Relaxed structures from a DFT study of interstitial H in amorphous Sn-Zn oxide (Sn:Zn = 1:2)

They can include metastable forms and reference structures, such as a clean host or a free molecule. Learned potentials proposed many of the starting structures, and made any amorphous part.

A periodic cell (HO88Sn22Zn44, charge +1), relaxed in r2SCAN:
155
Lattice="12.3162 0 0 0 12.3162 0 0 0 12.3162" pbc="T T T"
O 4.576 7.675 0.101
O 1.86 1.62 0.235
O 4.833 0.939 0.471
O 10.77 2.41 0.479
Zn 3.733 2.663 0.478
O 0.214 4.764 0.509
Zn 6.703 1.665 0.74
Zn 1.313 7.401 0.807
O 2.105 9.113 0.843
O 11.44 9.701 0.789
O 4.985 10.277 0.799
Zn 10.766 0.496 0.95
O 5.601 3.444 0.891
Sn 10.978 6.048 0.903
O 9.52 7.491 0.95
O 2.649 5.976 0.952
Sn 0.838 10.641 1.398
O 8.17 2.988 1.458
Sn 9.523 9.493 1.499
O 7.475 9.488 1.79
O 2.609 11.602 1.835
O 9.391 11.624 1.846
Sn 4.34 6.706 1.901
Sn 4.681 11.854 1.982
O 0.043 0.189 2.082
Zn 9.969 3.042 2.145
O 2.461 3.147 2.079
Zn 1.327 4.799 2.119
O 0.01 7.076 2.195
Sn 1.959 1.162 2.27
O 6.183 6.029 2.281
O 6.664 0.405 2.399
Sn 6.779 4.115 2.374
O 10.287 4.969 2.422
O 3.938 1.086 3.095
O 4.539 8.311 3.125
O 0.934 9.897 3.348
Zn 3.67 3.695 3.434
O 10.263 9.058 3.382
O 3.589 5.655 3.469
Sn 6.399 9.198 3.462
Sn 8.348 12.146 3.469
O 10.966 2.684 3.707
O 5.536 3.35 3.804
O 5.2 10.824 3.76
O 7.95 4.596 3.931
Sn 12.083 8.19 3.933
Zn 5.763 1.431 3.998
O 0.736 4.7 3.989
Zn 2.91 9.015 3.957
Zn 11.75 1.001 4.118
O 1.44 0.937 4.194
O 7.49 7.73 4.173
Sn 11.075 4.66 4.269
Zn 6.758 6.033 4.442
O 7.827 10.44 4.442
O 10.084 0.015 4.535
Zn 9.334 7.702 4.592
O 10.939 6.63 4.715
O 1.639 7.714 4.72
O 7.697 1.283 4.813
Zn 2.158 5.803 4.753
Zn 1.412 11.28 4.819
Zn 3.023 1.468 5.261
Zn 8.128 3.268 5.327
O 3.095 3.433 5.353
O 2.988 10.335 5.423
Zn 10.857 10.698 5.428
O 4.786 0.669 5.668
O 9.902 4.112 5.827
O 11.708 9.042 5.785
Zn 4.828 4.084 5.852
O 5.881 9.137 5.933
Sn 4.836 10.953 5.874
O 0.001 11.947 5.955
O 5.856 5.807 6.113
Zn 9.173 0.631 6.244
O 6.516 3.248 6.547
O 9.015 8.199 6.546
Sn 7.85 9.846 6.469
Zn 1.525 3.677 6.589
O 1.801 5.72 6.704
Zn 1.457 7.783 6.677
Zn 6.235 1.343 6.81
O 9.447 11.051 6.787
O 6.691 11.541 6.788
Zn 5.3 7.498 6.897
O 2.312 1.123 7.047
O 12.129 2.753 7.02
O 8.752 2.101 7.413
Sn 0.4 0.836 7.488
O 3.448 7.63 7.566
Zn 10.898 8.441 7.646
Sn 10.193 3.568 7.741
O 4.546 4.411 7.995
Sn 6.558 4.752 7.992
Zn 8.358 7.03 7.974
O 4.435 10.842 8.008
O 8.576 5.038 8.074
O 0.451 8.267 8.231
Zn 3.251 0.031 8.318
O 10.996 0.71 8.4
Sn 2.966 5.696 8.394
O 2.182 3.73 8.461
O 7.555 9.588 8.529
O 6.442 6.794 8.563
Zn 10.023 11.387 8.637
O 6.047 0.968 8.743
O 11.309 4.796 8.841
Zn 3.557 9.126 8.804
Sn 6.485 11.254 8.901
O 1.296 11.889 8.991
O 9.78 7.532 9.21
Zn 3.755 2.988 9.332
Zn 0.692 10.039 9.258
O 8.369 12.189 9.289
Sn 7.828 1.875 9.386
Zn 0.593 3.971 9.501
O 11.027 10.002 9.468
O 6.651 3.519 9.606
O 9.601 2.854 9.792
O 3.463 1.177 9.902
Zn 10.062 5.756 9.939
O 1.54 5.729 9.978
O 4.059 6.269 10.023
Zn 0.792 7.474 10
Zn 10.951 1.454 10.221
O 2.136 8.97 10.223
Zn 8.843 8.956 10.166
O 4.888 9.101 10.217
O 0.465 2.142 10.399
Sn 5.701 7.255 10.557
Sn 1.761 0.426 10.884
O 6.427 11.361 10.921
Zn 4.807 0.142 11.046
O 3.83 3.73 11.171
O 7.332 8.224 11.231
O 3.239 11.324 11.153
Zn 5.783 4.061 11.321
Zn 11.08 10.636 11.327
O 10.337 0.114 11.413
O 7.802 1.644 11.44
Zn 2.916 5.445 11.414
Zn 8.424 11.994 11.369
O 6.628 5.736 11.504
O 12.07 7.368 11.744
Zn 9.195 3.217 11.835
O 9.67 5.233 11.769
Sn 3.562 9.457 11.795
O 9.015 10.098 11.822
O 0.593 11.388 11.792
H 11.718 8.245 12.028
Zn 0.265 2.92 12.267
Zn 8.117 6.646 12.261
Zn 6.726 9.797 12.261

A periodic cell (HO88Sn22Zn44, charge +1), relaxed in HSE06:
155
Lattice="12.3162 0 0 0 12.3162 0 0 0 12.3162" pbc="T T T"
O 4.568 7.674 0.117
O 1.869 1.604 0.243
O 4.843 0.918 0.481
O 10.761 2.406 0.495
Zn 3.745 2.647 0.484
O 0.201 4.764 0.533
Zn 6.71 1.66 0.744
Zn 1.314 7.402 0.827
O 2.096 9.119 0.828
O 11.435 9.718 0.786
O 4.988 10.284 0.785
O 5.609 3.428 0.89
Sn 10.984 6.061 0.915
O 9.536 7.504 0.937
Zn 10.764 0.487 0.953
O 2.655 5.982 0.95
Sn 0.837 10.641 1.391
O 8.16 3.001 1.464
Sn 9.525 9.498 1.491
O 7.481 9.481 1.79
O 2.612 11.585 1.837
Sn 4.333 6.706 1.904
O 9.386 11.617 1.862
Sn 4.684 11.84 1.981
O 0.058 0.186 2.073
O 2.462 3.122 2.089
Zn 9.963 3.077 2.142
Zn 1.339 4.783 2.122
O -0.001 7.094 2.202
Sn 1.974 1.14 2.266
O 6.149 5.999 2.288
O 6.67 0.386 2.406
Sn 6.763 4.102 2.377
O 10.284 4.998 2.43
O 3.939 1.058 3.084
O 4.545 8.306 3.121
O 0.918 9.894 3.337
Zn 3.659 3.701 3.446
O 10.258 9.052 3.361
Sn 6.404 9.199 3.447
O 3.557 5.662 3.455
Sn 8.345 12.133 3.476
O 10.968 2.71 3.701
O 5.526 3.336 3.792
O 5.207 10.807 3.754
O 7.927 4.588 3.924
Sn 12.069 8.2 3.936
Zn 5.758 1.418 3.986
O 0.724 4.711 3.991
Zn 2.915 9.009 3.972
Zn 11.748 1.02 4.091
O 1.443 0.929 4.179
O 7.471 7.735 4.166
Sn 11.074 4.675 4.263
Zn 6.748 6.034 4.434
O 7.82 10.437 4.444
O 10.081 0.028 4.523
Zn 9.326 7.724 4.588
O 10.934 6.637 4.706
O 1.619 7.73 4.733
O 7.7 1.275 4.807
Zn 2.135 5.82 4.752
Zn 1.411 11.277 4.806
Zn 3.018 1.459 5.267
Zn 8.129 3.279 5.329
O 3.1 3.421 5.359
O 3.004 10.348 5.415
Zn 10.853 10.72 5.433
O 4.784 0.652 5.66
O 9.924 4.111 5.822
O 11.672 9.045 5.772
Zn 4.827 4.085 5.866
Sn 4.845 10.948 5.873
O 5.882 9.147 5.956
O 0.01 11.95 5.957
O 5.859 5.807 6.117
Zn 9.162 0.636 6.232
O 6.519 3.254 6.549
O 8.986 8.207 6.541
Sn 7.841 9.851 6.469
Zn 1.538 3.672 6.603
O 1.829 5.716 6.716
Zn 1.471 7.762 6.698
Zn 6.231 1.349 6.791
O 9.431 11.057 6.778
O 6.69 11.542 6.778
Zn 5.308 7.494 6.909
O 12.135 2.749 7.049
O 2.302 1.115 7.052
O 8.77 2.11 7.415
Sn 0.4 0.832 7.484
O 3.457 7.62 7.589
Zn 10.899 8.441 7.64
Sn 10.188 3.575 7.732
O 4.554 4.417 8
Sn 6.556 4.752 7.989
O 8.565 5.027 8.034
Zn 8.365 7.013 7.964
O 4.451 10.852 8.007
O 0.45 8.276 8.23
Zn 3.239 0.024 8.328
O 11.013 0.699 8.402
Sn 2.983 5.69 8.403
O 2.199 3.735 8.469
O 7.556 9.622 8.522
O 6.448 6.778 8.575
Zn 10.019 11.393 8.625
O 6.069 0.986 8.723
O 11.301 4.784 8.836
Zn 3.571 9.127 8.817
Sn 6.5 11.288 8.879
O 1.291 11.901 9
O 9.774 7.529 9.202
Zn 0.683 10.048 9.265
O 8.371 12.213 9.28
Sn 7.834 1.89 9.381
Zn 3.747 2.979 9.355
Zn 0.595 3.963 9.484
O 11.015 10.007 9.473
O 6.669 3.531 9.599
O 9.601 2.852 9.787
O 3.458 1.161 9.915
Zn 10.095 5.768 9.947
O 1.555 5.733 9.964
O 4.073 6.256 10.027
Zn 0.813 7.479 10
Zn 10.958 1.452 10.211
O 2.137 8.978 10.223
Zn 8.831 8.965 10.151
O 4.877 9.076 10.244
O 0.469 2.146 10.421
Sn 5.699 7.246 10.569
Sn 1.762 0.423 10.893
O 6.42 11.357 10.883
Zn 4.797 0.109 11.066
O 3.837 3.725 11.182
O 7.331 8.213 11.216
O 3.222 11.31 11.161
Zn 5.79 4.064 11.322
Zn 11.072 10.644 11.329
Zn 8.426 12.002 11.347
O 10.336 0.12 11.414
O 7.794 1.649 11.428
Zn 2.923 5.439 11.413
O 6.619 5.743 11.524
Zn 9.203 3.211 11.831
O 9.689 5.246 11.775
O 12.08 7.371 11.753
Sn 3.56 9.452 11.801
O 8.995 10.103 11.826
O 0.592 11.398 11.797
H 11.728 8.241 12.038
Zn 8.134 6.65 12.245
Zn 6.735 9.792 12.248
Zn 0.257 2.912 12.286

A periodic cell (HO88Sn22Zn44, charge +1), relaxed in r2SCAN:
155
Lattice="12.3162 0 0 0 12.3162 0 0 0 12.3162" pbc="T T T"
O 4.585 7.701 0.092
O 1.84 1.619 0.221
O 10.703 2.363 0.431
Zn 3.708 2.648 0.42
O 4.826 0.93 0.469
Zn 1.078 7.492 0.577
Zn 6.721 1.637 0.72
O 0.072 4.626 0.744
O 5.579 3.408 0.788
O 4.98 10.287 0.791
Zn 10.744 0.456 0.928
O 2.545 6.087 0.859
O 2.083 9.091 0.857
O 11.425 9.768 0.917
Sn 10.946 6.077 0.962
O 9.456 7.493 1.061
Sn 0.851 10.65 1.437
O 8.153 3.036 1.49
Sn 9.517 9.504 1.569
O 7.465 9.521 1.818
O 2.622 11.62 1.849
Sn 4.23 6.772 1.857
O 9.409 11.653 1.945
O 2.489 3.156 2.041
Sn 4.702 11.86 1.991
O 0.042 0.223 2.09
Zn 10.016 3.08 2.084
Zn 1.412 4.883 2.119
O 0.009 7.09 2.192
Sn 1.967 1.186 2.268
Sn 6.68 4.128 2.257
O 6.061 6.021 2.313
O 6.675 0.403 2.385
O 10.138 5.03 2.562
O 3.954 1.105 3.103
O 4.543 8.3 3.157
Zn 3.655 3.692 3.433
H 8.741 5.012 3.425
O 3.455 5.651 3.353
O 0.953 9.913 3.384
O 10.268 9.075 3.469
Sn 6.421 9.21 3.497
O 11.028 2.696 3.638
Sn 8.352 12.2 3.557
O 5.55 3.423 3.76
O 5.21 10.826 3.765
O 7.914 4.676 3.883
Sn 12.1 8.188 3.943
Zn 11.747 0.975 4.05
Zn 5.758 1.481 3.964
O 0.812 4.68 4.02
Zn 2.92 9.04 3.976
O 7.513 7.696 4.127
O 1.45 0.949 4.195
Sn 11.185 4.631 4.297
Zn 6.518 6.12 4.352
O 7.852 10.451 4.474
Zn 9.349 7.679 4.646
O 10.082 0.073 4.653
O 10.98 6.609 4.738
O 1.658 7.73 4.732
O 7.625 1.373 4.77
Zn 2.187 5.84 4.782
Zn 1.438 11.301 4.837
Zn 3.049 1.442 5.261
O 3.093 3.414 5.333
Zn 8.194 3.222 5.376
O 3.01 10.353 5.444
Zn 10.881 10.665 5.424
O 4.818 0.677 5.671
O 9.947 4.077 5.796
O 11.754 9.017 5.818
Zn 4.793 4.053 5.882
O 5.906 9.137 5.918
Sn 4.861 10.968 5.879
O 0.018 11.935 5.968
O 5.761 5.823 6.057
Zn 9.574 0.623 6.528
O 6.515 3.274 6.491
Sn 7.884 9.842 6.498
Zn 1.518 3.681 6.561
O 9.01 8.169 6.568
Zn 6.389 1.316 6.715
O 1.8 5.725 6.7
Zn 1.43 7.809 6.687
O 6.721 11.531 6.786
Zn 5.304 7.521 6.906
O 9.526 10.962 6.853
O 2.326 1.107 7.046
O 12.127 2.776 7.091
O 8.748 2.144 7.378
Sn 0.415 0.841 7.489
O 3.448 7.637 7.565
Zn 10.911 8.442 7.659
Sn 10.144 3.693 7.793
Sn 6.542 4.764 7.941
O 8.531 5.042 7.882
O 4.543 4.402 7.982
Zn 8.417 6.991 8.045
O 4.455 10.843 8.015
Zn 3.262 0.023 8.323
O 10.931 0.656 8.276
O 0.459 8.255 8.268
O 2.189 3.712 8.42
Sn 2.969 5.699 8.383
O 6.456 6.791 8.543
O 7.561 9.603 8.553
O 6.071 0.994 8.686
Zn 10.024 11.305 8.742
Zn 3.56 9.113 8.819
O 11.31 4.865 8.904
Sn 6.489 11.275 8.896
O 1.267 11.893 8.997
O 9.814 7.563 9.233
Zn 3.733 2.963 9.304
Zn 0.708 10.019 9.295
O 8.382 12.207 9.274
Sn 7.82 1.89 9.365
Zn 0.593 3.94 9.444
O 11.063 9.972 9.549
O 6.694 3.565 9.576
O 9.614 2.844 9.753
O 3.46 1.163 9.908
O 1.565 5.708 9.932
O 4.088 6.264 10.006
Zn 0.764 7.45 10.052
Zn 10.927 1.412 10.163
Zn 10.571 6.069 10.243
Zn 8.868 8.967 10.205
O 4.89 9.107 10.224
O 2.136 8.936 10.251
O 0.43 2.118 10.378
Sn 5.714 7.265 10.548
Sn 1.745 0.411 10.887
O 6.44 11.382 10.916
Zn 4.796 0.113 11.059
O 3.804 3.735 11.127
O 3.225 11.307 11.127
Zn 5.754 4.086 11.241
O 7.345 8.225 11.229
O 10.37 0.054 11.367
O 7.825 1.669 11.426
Zn 2.915 5.462 11.386
Zn 11.109 10.531 11.417
Zn 8.442 12.002 11.358
O 6.593 5.75 11.555
O 11.908 7.062 11.612
Zn 9.197 3.27 11.778
O 9.65 5.249 11.829
Sn 3.547 9.454 11.806
O 0.61 11.367 11.823
O 8.993 10.109 11.88
Zn 8.137 6.649 12.24
Zn 0.222 2.895 12.27
Zn 6.742 9.804 12.276

A periodic cell (HO88Sn22Zn44, charge +1), relaxed in HSE06:
155
Lattice="12.3162 0 0 0 12.3162 0 0 0 12.3162" pbc="T T T"
O 4.571 7.699 0.11
O 1.851 1.605 0.231
O 10.696 2.358 0.447
Zn 3.72 2.634 0.428
O 4.838 0.912 0.481
Zn 1.085 7.481 0.599
Zn 6.728 1.635 0.727
O 5.589 3.395 0.79
O 0.059 4.627 0.759
O 2.068 9.101 0.84
O 4.979 10.296 0.777
Zn 10.74 0.446 0.932
O 2.555 6.08 0.865
O 11.411 9.807 0.919
Sn 10.95 6.088 0.96
O 9.473 7.508 1.036
Sn 0.849 10.654 1.433
O 8.142 3.044 1.503
Sn 9.513 9.508 1.558
O 7.468 9.512 1.816
Sn 4.228 6.766 1.863
O 2.623 11.605 1.853
O 9.397 11.65 1.96
Sn 4.705 11.848 1.993
O 0.058 0.226 2.084
O 2.492 3.132 2.054
Zn 10.012 3.11 2.08
Zn 1.413 4.859 2.119
O 12.308 7.106 2.195
Sn 1.984 1.165 2.267
Sn 6.669 4.116 2.262
O 6.038 5.993 2.316
O 6.679 0.387 2.398
O 10.134 5.054 2.561
O 3.956 1.079 3.094
O 4.547 8.295 3.149
Zn 3.65 3.699 3.445
H 8.731 5.01 3.412
O 3.443 5.656 3.352
O 10.259 9.064 3.439
O 0.937 9.911 3.373
Sn 6.423 9.213 3.483
O 11.013 2.721 3.643
Sn 8.352 12.191 3.567
O 5.549 3.407 3.752
O 5.213 10.81 3.76
O 7.911 4.674 3.872
Sn 12.084 8.198 3.94
Zn 11.747 1 4.024
Zn 5.76 1.468 3.956
O 0.791 4.688 4.023
Zn 2.921 9.033 3.986
O 7.494 7.706 4.121
O 1.454 0.941 4.183
Sn 11.171 4.65 4.289
Zn 6.523 6.119 4.35
O 7.843 10.453 4.475
O 10.084 0.087 4.643
Zn 9.341 7.705 4.64
O 10.973 6.617 4.727
O 1.635 7.744 4.741
O 7.636 1.366 4.769
Zn 2.158 5.854 4.771
Zn 1.436 11.296 4.826
Zn 3.048 1.434 5.267
O 3.104 3.402 5.339
Zn 8.2 3.23 5.38
O 3.025 10.363 5.434
Zn 10.879 10.688 5.434
O 4.82 0.66 5.661
O 9.969 4.08 5.801
O 11.711 9.019 5.797
Zn 4.795 4.06 5.9
O 5.907 9.147 5.935
Sn 4.868 10.962 5.879
O 0.028 11.936 5.974
O 5.773 5.824 6.062
Zn 9.574 0.633 6.52
O 6.522 3.283 6.497
Sn 7.874 9.849 6.497
Zn 1.536 3.678 6.572
O 8.981 8.179 6.561
Zn 6.385 1.323 6.7
O 1.835 5.72 6.707
Zn 1.453 7.784 6.704
O 9.507 10.973 6.843
O 6.717 11.531 6.776
Zn 5.314 7.516 6.916
O 2.322 1.092 7.049
O 12.144 2.77 7.121
O 8.764 2.158 7.382
Sn 0.419 0.837 7.486
O 3.46 7.627 7.587
Zn 10.911 8.434 7.647
Sn 10.14 3.698 7.792
Sn 6.546 4.764 7.944
O 8.527 5.036 7.867
O 4.556 4.412 7.988
Zn 8.419 6.984 8.037
O 4.47 10.852 8.015
Zn 3.253 0.015 8.336
O 10.943 0.653 8.268
O 0.458 8.266 8.258
O 2.209 3.716 8.427
Sn 2.988 5.693 8.391
O 7.562 9.634 8.544
O 6.461 6.776 8.558
O 6.095 1.01 8.668
Zn 10.023 11.311 8.724
Zn 3.57 9.112 8.834
O 11.301 4.851 8.905
Sn 6.503 11.305 8.874
O 1.258 11.907 9.007
O 9.812 7.561 9.225
Zn 3.726 2.955 9.331
Zn 0.698 10.027 9.299
O 8.385 12.228 9.265
Sn 7.826 1.901 9.363
Zn 0.595 3.931 9.422
O 6.708 3.572 9.572
O 11.052 9.981 9.553
O 9.614 2.84 9.747
O 3.455 1.148 9.922
O 1.582 5.711 9.915
O 4.101 6.252 10.009
Zn 0.78 7.451 10.043
Zn 10.936 1.409 10.151
Zn 10.575 6.071 10.245
Zn 8.856 8.97 10.193
O 2.133 8.944 10.25
O 4.877 9.083 10.253
O 0.436 2.119 10.399
Sn 5.709 7.257 10.562
Sn 1.745 0.411 10.897
O 6.432 11.378 10.878
Zn 4.785 0.079 11.082
O 3.812 3.731 11.14
O 3.207 11.293 11.135
Zn 5.762 4.088 11.246
O 7.34 8.216 11.216
Zn 8.443 12.007 11.337
O 10.366 0.064 11.367
O 7.818 1.672 11.417
Zn 2.918 5.457 11.384
Zn 11.102 10.549 11.415
O 6.581 5.758 11.572
O 11.926 7.045 11.612
Zn 9.208 3.263 11.772
O 9.658 5.253 11.836
Sn 3.54 9.448 11.812
O 0.607 11.383 11.831
O 8.975 10.115 11.88
Zn 8.146 6.65 12.229
Zn 0.215 2.884 12.289
Zn 6.745 9.799 12.264

A periodic cell (HO88Sn22Zn44, charge +1), relaxed in r2SCAN:
155
Lattice="12.3162 0 0 0 12.3162 0 0 0 12.3162" pbc="T T T"
O 4.641 7.716 0.082
O 1.891 1.614 0.196
O 4.864 0.969 0.441
Zn 7.711 6.699 0.438
Zn 1.067 7.531 0.438
Zn 3.746 2.699 0.481
O 0.185 4.671 0.477
O 10.787 2.339 0.589
O 2.113 9.116 0.714
Zn 6.73 1.703 0.769
Sn 10.942 6.044 0.768
O 9.45 7.561 0.84
O 5.052 10.344 0.785
O 5.646 3.468 0.918
O 2.589 6.126 0.914
Zn 10.763 0.447 1.036
O 11.454 9.848 0.99
Sn 0.93 10.667 1.412
O 8.176 2.928 1.632
Sn 9.532 9.558 1.639
Sn 4.335 6.731 1.84
O 2.687 11.65 1.808
O 6.314 6.1 1.893
O 7.475 9.455 1.854
Zn 1.327 4.931 2.024
O 9.422 11.671 2.037
Sn 4.746 11.911 1.986
O 0.1 0.216 2.135
O 2.459 3.189 2.055
O 0.041 7.098 2.1
Zn 10.029 3.15 2.187
Sn 1.989 1.202 2.255
O 6.683 0.427 2.41
Sn 6.81 4.187 2.41
O 10.338 5.085 2.466
O 3.986 1.157 3.075
O 4.566 8.32 3.088
O 1.094 9.888 3.314
Zn 3.666 3.709 3.413
O 3.721 5.668 3.43
O 10.298 9.01 3.432
Sn 6.398 9.181 3.506
Sn 8.34 12.264 3.598
O 5.233 10.853 3.75
O 10.996 2.756 3.791
O 5.543 3.473 3.83
Sn 12.207 8.185 3.809
O 0.804 4.779 3.92
Zn 5.75 1.541 3.972
O 8.003 4.63 3.979
Zn 2.97 9.012 3.989
Zn 11.801 1.063 4.144
O 7.525 7.665 4.119
O 1.51 0.956 4.196
Sn 11.169 4.734 4.291
O 7.901 10.438 4.412
Zn 9.367 7.624 4.507
O 10.069 0.147 4.698
Zn 2.264 5.76 4.748
Zn 6.969 6.002 4.742
O 1.716 7.673 4.71
O 7.586 1.398 4.821
O 11.056 6.712 4.834
Zn 1.44 11.275 4.814
Zn 3.04 1.495 5.279
Zn 10.899 10.775 5.329
Zn 8.244 3.253 5.382
O 3.132 3.468 5.369
O 3.033 10.367 5.436
O 11.924 9.217 5.566
O 4.792 0.724 5.704
O 5.906 9.145 5.811
Sn 4.883 11.012 5.832
Zn 4.876 4.087 5.894
O 9.99 4.224 5.897
O 0.05 12.048 5.933
O 5.853 5.852 6.213
Sn 7.908 9.846 6.38
O 9.046 8.121 6.549
Zn 9.612 0.572 6.641
O 6.587 3.333 6.591
Zn 6.429 1.355 6.7
O 1.897 5.678 6.707
Zn 1.491 7.714 6.672
O 6.759 11.546 6.712
Zn 1.718 3.607 6.791
O 9.576 10.887 6.833
Zn 5.322 7.576 6.911
Zn 10.955 8.24 6.961
O 2.294 1.334 7.127
O 8.806 2.144 7.394
O 12.164 2.796 7.392
O 3.459 7.722 7.547
Sn 0.428 0.782 7.583
Sn 10.184 3.693 7.826
O 4.531 4.452 8.022
O 4.489 10.924 7.966
Sn 6.563 4.81 8.067
O 0.181 8.075 8.071
Zn 3.328 0.144 8.279
O 10.935 0.484 8.31
O 8.591 5.011 8.284
O 7.445 9.504 8.343
Zn 8.313 7.576 8.394
Sn 2.971 5.822 8.456
O 6.468 6.867 8.578
O 6.125 0.957 8.66
O 2.173 3.892 8.714
Zn 3.66 9.262 8.723
Zn 10.017 11.069 8.755
Sn 6.553 11.248 8.841
O 1.339 11.785 8.946
O 11.271 4.9 9.085
Zn 0.577 9.792 9.211
O 8.431 12.149 9.242
Sn 7.829 1.882 9.384
Zn 3.813 3.082 9.425
Zn 0.436 3.721 9.399
O 6.599 3.487 9.633
O 9.754 7.298 9.615
Zn 11.962 6.82 9.677
O 11.064 9.881 9.73
O 9.65 2.796 9.784
O 3.494 1.225 9.902
O 1.595 6.307 9.901
H 1.976 7.964 10.017
Zn 9.41 5.424 10.104
O 4.154 6.255 10.051
O 2.165 8.952 10.06
Zn 10.892 1.291 10.156
O 4.907 9.119 10.194
O 0.411 1.966 10.354
Sn 5.764 7.293 10.557
Sn 1.801 0.381 10.853
O 6.467 11.369 10.86
Zn 4.853 0.154 11.027
O 3.298 11.288 11.043
Zn 9.357 8.42 11.088
O 3.795 3.845 11.248
O 6.784 5.728 11.316
Zn 8.449 11.952 11.332
O 7.839 1.62 11.448
Zn 5.752 4.163 11.37
Zn 2.797 5.567 11.366
O 7.327 8.242 11.373
O 10.345 0.064 11.473
Zn 11.177 10.601 11.488
O 11.839 7.183 11.635
Sn 3.672 9.49 11.821
O 0.666 11.394 11.829
Zn 9.197 3.072 11.958
O 9.511 5.021 11.968
O 9.019 10.121 12.021
Zn 0.256 2.839 12.268
Zn 6.809 9.856 12.296

A periodic cell (HO88Sn22Zn44, charge +1), relaxed in HSE06:
155
Lattice="12.3162 0 0 0 12.3162 0 0 0 12.3162" pbc="T T T"
O 4.63 7.714 0.103
O 1.901 1.599 0.205
O 4.876 0.951 0.449
Zn 3.756 2.686 0.488
O 0.17 4.659 0.507
Zn 7.688 6.721 0.465
Zn 1.066 7.523 0.457
O 10.777 2.328 0.612
O 2.098 9.126 0.691
Zn 6.739 1.698 0.773
Sn 10.941 6.04 0.766
O 9.452 7.563 0.826
O 5.051 10.354 0.776
O 5.654 3.453 0.918
O 2.597 6.125 0.923
Zn 10.762 0.433 1.041
O 11.444 9.88 0.987
Sn 0.929 10.672 1.405
O 8.17 2.94 1.639
Sn 9.528 9.566 1.626
O 2.692 11.636 1.811
O 6.291 6.078 1.909
Sn 4.332 6.732 1.85
O 7.478 9.445 1.86
Zn 1.333 4.911 2.029
Sn 4.751 11.904 1.988
O 0.118 0.216 2.13
O 2.463 3.164 2.068
O 0.026 7.112 2.107
O 9.414 11.665 2.053
Zn 10.025 3.18 2.19
Sn 2.006 1.183 2.253
O 6.688 0.412 2.42
Sn 6.797 4.173 2.411
O 10.336 5.113 2.477
O 3.987 1.135 3.066
O 4.57 8.319 3.088
O 1.085 9.886 3.297
Zn 3.659 3.713 3.429
O 3.711 5.673 3.428
O 10.291 8.99 3.394
Sn 6.397 9.187 3.501
Sn 8.338 12.255 3.608
O 5.237 10.843 3.746
O 11.002 2.784 3.79
O 5.539 3.461 3.819
Sn 12.196 8.198 3.8
O 0.792 4.795 3.929
Zn 5.75 1.532 3.965
O 7.978 4.63 3.973
Zn 2.967 9.015 3.993
Zn 11.803 1.087 4.127
O 7.503 7.675 4.121
O 1.517 0.952 4.184
Sn 11.167 4.752 4.29
O 7.895 10.441 4.417
Zn 9.354 7.644 4.485
O 10.067 0.164 4.69
Zn 2.248 5.784 4.742
Zn 6.947 6.008 4.727
O 1.697 7.691 4.716
O 7.593 1.392 4.815
O 11.05 6.725 4.84
Zn 1.441 11.276 4.797
Zn 3.041 1.487 5.284
Zn 8.241 3.264 5.378
O 3.144 3.455 5.376
O 3.046 10.383 5.426
Zn 10.898 10.803 5.352
O 11.897 9.229 5.535
O 4.796 0.71 5.693
O 5.907 9.156 5.816
Sn 4.891 11.009 5.831
Zn 4.875 4.093 5.916
O 10.011 4.226 5.897
O 0.061 12.057 5.931
O 5.865 5.854 6.226
Sn 7.901 9.851 6.376
O 9.028 8.136 6.538
Zn 9.609 0.585 6.637
O 6.591 3.344 6.597
Zn 6.425 1.366 6.687
O 1.94 5.679 6.713
Zn 1.514 7.696 6.687
O 6.755 11.545 6.702
Zn 1.738 3.611 6.798
O 9.554 10.902 6.825
Zn 5.333 7.576 6.921
Zn 10.963 8.183 6.894
O 2.288 1.325 7.127
O 8.816 2.159 7.397
O 12.166 2.786 7.408
Sn 0.431 0.781 7.576
O 3.476 7.717 7.568
Sn 10.179 3.698 7.821
O 4.543 4.459 8.033
O 0.166 8.056 8.046
O 4.503 10.931 7.964
Sn 6.57 4.812 8.07
Zn 3.309 0.13 8.291
O 10.946 0.481 8.297
O 8.592 4.998 8.277
O 7.436 9.527 8.331
Zn 8.31 7.599 8.397
Sn 2.991 5.821 8.466
O 6.154 0.975 8.643
O 6.477 6.857 8.6
O 2.18 3.905 8.717
Zn 3.671 9.269 8.739
Zn 10.018 11.071 8.738
Sn 6.569 11.277 8.816
O 1.332 11.808 8.951
O 11.273 4.889 9.065
Zn 0.564 9.77 9.201
O 8.435 12.166 9.234
Sn 7.838 1.895 9.381
Zn 3.797 3.077 9.444
Zn 0.433 3.692 9.374
O 6.621 3.499 9.63
O 9.739 7.299 9.621
Zn 11.979 6.805 9.675
O 11.065 9.896 9.727
O 9.653 2.79 9.775
O 3.487 1.211 9.912
O 1.621 6.317 9.894
H 1.98 7.967 9.998
O 2.154 8.951 10.038
Zn 10.898 1.285 10.142
Zn 9.431 5.423 10.098
O 4.17 6.239 10.056
O 4.886 9.091 10.225
O 0.413 1.967 10.379
Sn 5.76 7.283 10.572
O 6.459 11.363 10.821
Sn 1.802 0.382 10.861
Zn 4.843 0.124 11.045
O 3.281 11.274 11.048
Zn 9.342 8.4 11.11
O 3.801 3.838 11.257
Zn 8.453 11.956 11.31
O 7.835 1.621 11.437
Zn 5.759 4.159 11.372
Zn 2.813 5.566 11.372
O 6.767 5.737 11.351
O 7.31 8.237 11.379
O 10.344 0.072 11.472
Zn 11.18 10.617 11.479
O 11.849 7.153 11.64
Sn 3.671 9.487 11.834
O 0.667 11.412 11.837
Zn 9.207 3.063 11.959
O 9.538 5.009 11.962
O 9.003 10.124 12.023
Zn 0.245 2.824 12.291
Zn 6.809 9.858 12.289
